Crystal & Space group & Case & Functional & Lowest optical phonon frequency at Γ (imaginary shown as negative) [cm⁻¹] \\
\hline
MgHfN2 & R-3m & P = 10 GPa & SevenNet-l3i5 (machine-learned potential) & 180.1 \\
TaNbMo3 & R3m & - & MACE-MPA-0 (machine-learned potential) & 159.6 \\
Y2ZrAl6 & P6/mmm & - & PET-OMat-S (machine-learned potential) & 120.4 \\
ordered Hf0.25Zr0.75S0.25Te1.75 & P3m1 & - & rVV10 & 15.26 \\